First-principles data

scandium trialuminide (space group Pm-3m, No. 221), interstitial Br diffusion, in its equilibrium configuration Br kicks out a host Al and occupies its site, at the rate-limiting transition state for 3D diffusion, Br coordinated by 3 Al and 2 Sc, host Al displaced off-lattice by DFT (r2SCAN) => d_min(Br-Al) 2.25 Å, d_min(Br-Sc) 2.51 Å, off-center displacement of Br from the vacancy at the nearest ideal Al site 1.41 Å